Simulation summary

| Formula | Symmetry | Case | Theory | Average DOS within approximately ±0.2 eV of the Fermi level [states/eV per atom] |
|---|---|---|---|---|
| monoclinic K2IrO4 | #12 | (001) surface, d_slab = 11.6 Å | LDA | 0.679 |